Simulation summary

- W₂HfO₆ [P2₁/c, #14]: r2SCAN density 10.22 g/cm³, energy above competing phases 36 meV/atom, cohesive energy 7.00 eV/atom, states at Fermi level 0.11 per eV per atom